DFT results

| crystal | symmetry | system | theory | remark | result |
|---|---|---|---|---|---|
| cesium arsenide | Fm-3m | - | WC | - | electron effective mass 0.15 electron masses |
| HgZn5Se2Te4 | P3m1 | - | Stillinger-Weber (force field) | - | elastic constant C44 22.20 GPa; Poisson's ratio (Hill average) 0.325; longitudinal speed of sound in a polycrystal 3.863 km/s; transverse speed of sound in a polycrystal 1.967 km/s; elastic Debye temperature 217.9 K |
| Mn3Ni3BiP2 | P-6 | - | SevenNet-l3i5 (machine-learned potential) | - | formation energy -0.28 eV per atom |
| ordered Cs0.5Li1.5O | P-3m1 | - | PBE | doubtful | volume 22.4 Å³ per atom |
| TaVSe5 | I4mm | external pressure of 1.5 GPa | PBEsol | - | density of states within about 0.2 eV of the Fermi level 0.640 states/eV per atom; largest spin moment on one atom 0.000 μB |
| YNbCu2Si4 | P4mm | - | optB88-vdW | - | formation energy -0.31 eV per atom |
| Y2Sc3GaN6 | P3m1 | - | B3LYP | - | computed smallest direct gap 2.586 eV |
| HfSnO4 | P-4m2 | - | PBE | - | volume 11.7 Å³ per atom |
| CoC2N2S2 | - | sheet | PBE | - | work function 4.43 eV |
| Sr2CrMnO5 | Ima2 | - | PBE+U | - | lattice constant a 16.34 Å; lattice constant b 5.681 Å; lattice constant c 5.529 Å |
| GeSi4C5 | I-4 | - | r2SCAN | - | static dielectric constant 10.0 |
| Ti2SiO6 | C2 | uniaxial strain ∥ [001]: -1% | PBE | doubtful | electron effective mass 1.79 electron masses |
| ZrGeSi2O8 | P2/m | - | PBE | - | hole mass (harmonic mean over directions) 1.613 m_e |
| SnCdS2 | P4/mmm | uniaxial strain ∥ [100]: +2% | r2SCAN | - | lattice constant c 5.608 Å; density 5.469 g/cm³; mean distance to the nearest neighbour 2.804 Å; shortest distance from Sn to its first shell of neighbours 2.804 Å; longest distance from Sn to its first shell of neighbours 2.828 Å; mean transverse strain -0.666 % |
| NiAs-type titanium monosulfide | - | uniaxial strain ∥ [11-20]: -1.5% | vdW-DF-C09 | without LO-TO splitting | highest zone-center phonon 361 cm⁻¹ |
| Sr2ZrRuO6 | I4/m | at 1.5 GPa | PBE | - | density of states within about 0.2 eV of the Fermi level 0.247 states/eV per atom; spin polarisation near the Fermi level -98.25 %; largest spin moment on one atom 1.458 μB |